DFT results

Formula  Case  Theory  Remark  Result
low quartz (SiO₂)  Ir interstitial, total spin moment of 1 μB in the +2 charge state and 2 μB in the +1 charge state, with a metastable structure in the +1 charge state  HSE06  a lower electronic state was found; such values missed their lab check  E_rel (q = +2, from the q = +1 geometry) 1.55 eV; Huang–Rhys factor S for relaxation in charge state +2 from the geometry of charge state +1 56; effective mode energy in charge state +2, one-dimensional +2/+1 configuration coordinate 23 meV; E_rel (q = +1, from the q = +2 geometry) 1.98 eV; Huang–Rhys factor S for relaxation in charge state +1 from the geometry of charge state +2 100; effective mode energy in charge state +1, one-dimensional +2/+1 configuration coordinate 16 meV
clean Ru(0001)  ordered monolayer of the thiol C4H10S (R-SH → RS* + ½ H2, R = butyl), surface density 4.54 molecules per nm², 2 in each cell  rev-vdW-DF2  this kind of calculation missed its lab check  coating thickness t (highest atom of the surface before coating to highest atom of the monolayer, H ignored) 5.9 angstrom